## Ag3Sb (space group P4/nmm)
r²SCAN results
theoretical density: 9.19 g/cm³
cohesive energy: 2.74 eV/atom
electronic density of states at the Fermi level N(E_F): 0.308 per eV per atom
expt.: Ag3Sb (dyscrasite, Pmm2): density 9.75 g/cm³ (X-ray density from cell)